{"formula": "BaSr3Ni2Bi2O12", "sg": "P-4m2", "xc": "GGA-PBEsol", "remark": "doubtful: the cell and its end members may not have kept one structure", "E_mix (ref. Ba2NiBiO6 and Sr2NiBiO6, both Fm-3m) [meV per atom]": 0.697}
{"formula": "tetragonal BaSrNiBiO6", "sg": "#119", "xc": "vdW-DF-C09", "remark": "doubtful: it includes the strain energy of another functional's geometry", "E_mix (ref. Ba2NiBiO6 and Sr2NiBiO6, both Fm-3m) [meV per atom]": 6.029}